DFT results

According to MACE-MPA-0 (machine-learned potential), Co4Cu3Al in Cm (remark: without LO-TO splitting) has a top optical phonon of 316 cm-1.
According to MACE-MPA-0 (machine-learned potential), AuAs3O8 in No. 12 (remark: without LO-TO splitting) has a top optical phonon of 817 cm-1.
According to MACE-MPA-0 (machine-learned potential), Y3Ni3Sn in No. 63 (remark: without LO-TO splitting) has a top optical phonon of 206 cm-1.
At the SevenNet-l3i5 (machine-learned potential) level, PrLi2In in Fm-3m (remark: without LO-TO splitting) shows a top optical phonon of 288 cm-1.
At the HSE level, Au5Zn4Ge in No. 123 (remark: without LO-TO splitting) shows a top optical phonon of 158 cm-1.
According to PET-OMat-S (machine-learned potential), CuAgSn in No. 166 (remark: without LO-TO splitting) has a top optical phonon of 187 cm-1.
At the rVV10 level, WSnS2Se2 in No. 164 (remark: without LO-TO splitting) shows a top optical phonon of 344 cm-1.
According to PET-OMat-S (machine-learned potential), Al2Si2O7 in No. 227 (on the lattice of Sc2Si2O7) (remark: without LO-TO splitting) has a top optical phonon of 839 cm-1.
According to SevenNet-0 (machine-learned potential), Fe6CoPt2Mn in P4mm (remark: without LO-TO splitting) has a top optical phonon of 312 cm-1.
At the MACE-MPA-0 (machine-learned potential) level, Hf6Ga2Si in No. 123 (remark: without LO-TO splitting) shows a top optical phonon of 495 cm-1.
According to SevenNet-0 (machine-learned potential), MnRh2In in No. 123 (+2% biaxial strain in the (001) plane, other dimensions held) (remark: without LO-TO splitting) has a top optical phonon of 198 cm-1.
According to PET-OMat-S (machine-learned potential), MnSn6 in No. 63 (remark: without LO-TO splitting) has a top optical phonon of 177 cm-1.
At the EAM (force field) level, Co4PdNi in No. 187 (remark: without LO-TO splitting) shows a top optical phonon of 307 cm-1.
At the SevenNet-0 (machine-learned potential) level, Hg4SeS3 in Cmmm (remark: without LO-TO splitting) shows a top optical phonon of 193 cm-1.
At the GGA-PBEsol level, Ag9Li in No. 47 (remark: without LO-TO splitting) shows a top optical phonon of 322 cm-1.
According to MACE-MPA-0 (machine-learned potential), Ti6IrCo in No. 139 (remark: without LO-TO splitting) has a top optical phonon of 252 cm-1.